DFT results

| Formula | Functional | Remark | Result |
|---|---|---|---|
| SiGe(100) with a WN overlayer | r2SCAN with HSE06 band edges | this method failed its lab check | n-SBH 0.61 eV; p-SBH 0.42 eV |
| hexagonal Nb4AlC3(0001)/tetragonal CuGaTe2(103) stack | r2SCAN+rVV10 with HSE06 band edges | this method failed a lab check: a barrier's change between two metals on one substrate | n-SBH 0.87 eV; p-SBH 0.33 eV |
| I41/amd Mo2N(001) on P4/nmm PrOBr(001) | r2SCAN+rVV10 with HSE06 band edges | this method failed a lab check: a barrier's change between two metals on one substrate; 4f levels left out | n-SBH 1.09 eV; p-SBH 4.29 eV |
| cubic Bi2Ru2O7(111)/hexagonal Si3N4(0001) stack | r2SCAN+rVV10 with HSE06 band edges | this method failed a lab check: a barrier's change between two metals on one substrate | n-SBH 5.06 eV; p-SBH 0.73 eV |
| GaN(000-1) with a PdGa5 overlayer | r2SCAN with HSE06 band edges | this method failed its lab check | n-SBH 1.19 eV; p-SBH 1.96 eV |
| tetragonal YSi2(001)/SiC(100) [F-43m] stack | r2SCAN+rVV10 with HSE06 band edges | this method failed a lab check: a barrier's change between two metals on one substrate | n-SBH 0.61 eV; p-SBH 1.61 eV |
| Ni(111) on a delafossite-type CuAlO2(01−12) substrate | r2SCAN+rVV10 with HSE06 band edges | - | n-SBH 1.86 eV |
| Si(110) with a TaSi2 overlayer, with interfacial B | r2SCAN with HSE06 band edges | this method failed its lab check | n-SBH 0.42 eV; p-SBH 0.70 eV |
| hexagonal Os(10-10)/cubic BaZrO3(100) stack | r2SCAN+rVV10 with HSE06 band edges | this method failed a lab check: a barrier's change between two metals on one substrate | n-SBH 2.06 eV; p-SBH 2.62 eV |
| Pnma Ni2Si(001) on P3121 GaAsO4(01-12) | r2SCAN+rVV10 with HSE06 band edges | this method failed a lab check: a barrier's change between two metals on one substrate | n-SBH 0.82 eV; p-SBH 4.49 eV |
| orthorhombic Cu3Sn(100)/trigonal ZrS2(0001) stack | r2SCAN+rVV10 with HSE06 band edges | this method failed a lab check: a barrier's change between two metals on one substrate | n-SBH 0.21 eV; p-SBH 1.46 eV |
| SiGe(100) with a TaB2 overlayer | r2SCAN with HSE06 band edges | this method failed its lab check | n-SBH 0.66 eV; p-SBH 0.37 eV |
| BP(001) with a ScSi overlayer | r2SCAN with HSE06 band edges | this method failed a lab check: a barrier's change between two contacts on one III–V crystal; this method failed a lab check: a barrier's change between two nitrides or other such compounds on Si or Ge | n-SBH 0.73 eV; p-SBH 1.22 eV |
| ScRu on AlGaN2(10-10) | r2SCAN with HSE06 band edges | this method failed its lab check | n-SBH 1.54 eV; p-SBH 2.64 eV |
| C2/m NbAs2(10-1) on P63/mmc BN(0001) | r2SCAN+rVV10 with HSE06 band edges | this method failed a lab check: a barrier's change between two metals on one substrate | n-SBH 3.55 eV; p-SBH 1.97 eV |
| cubic Na(110)/HfO2(011) [Pbca] stack | r2SCAN+rVV10 with HSE06 band edges | this method failed a lab check: a barrier's change between two metals on one substrate | n-SBH 1.13 eV; p-SBH 4.88 eV |
| Fm-3m LaS(100) on Fm-3m Mg2Sn(111) | r2SCAN+rVV10 with HSE06 band edges | this method failed a lab check: a barrier's change between two metals on one substrate | n-SBH -0.09 eV; p-SBH 0.13 eV |
| CdSe(0001) with a NiAl overlayer | r2SCAN with HSE06 band edges | this method failed a lab check: a barrier's change between two contacts on one III–V crystal; this method failed a lab check: a barrier's change between two nitrides or other such compounds on Si or Ge | n-SBH -0.19 eV; p-SBH 1.60 eV |
| In(101)/single-layer ZrSe3 junction | r2SCAN+rVV10 with HSE06 band edges | the sheet didn't stay whole; this method failed a lab check: a barrier's change between two contacts, against spectra | n-SBH 0.36 eV; p-SBH 0.864 eV |
| hexagonal Tb(0001)/hexagonal WSe2(0001) stack | r2SCAN+rVV10 with HSE06 band edges | this method failed a lab check: a barrier's change between two metals on one substrate; 4f levels left out | n-SBH 0.46 eV; p-SBH 0.96 eV |
| ZnO(10-10) with a Hf5Ge3 overlayer | r2SCAN with HSE06 band edges | this method failed its lab check | n-SBH -0.22 eV; p-SBH 2.71 eV |
| Fm-3m TiN(100) on P63mc InN(11-20) | r2SCAN+rVV10 with HSE06 band edges | this method failed a lab check: a barrier's change between two metals on one substrate | n-SBH -0.81 eV; p-SBH 1.49 eV |
| InGaP2(110) with an IrSn overlayer | r2SCAN with HSE06 band edges | this method failed its lab check | n-SBH 0.89 eV; p-SBH 0.84 eV |
| cubic LaSe(100)/tetragonal Ba2HfS4(001) stack | r2SCAN+rVV10 with HSE06 band edges | this method failed a lab check: a barrier's change between two metals on one substrate | n-SBH -0.67 eV; p-SBH 2.30 eV |